formula  system  theory  remark  lowest segregation energy, referenced to a substitutional site in bulk Ru (negative values favour segregation) [eV]
Cr solute at the (20-21)[1-210] symmetrical tilt grain boundary in hcp Ru  1 solute atom per 0.72 nm²  DFT (PBEsol)  the same calculation in r2SCAN missed its lab check  0.13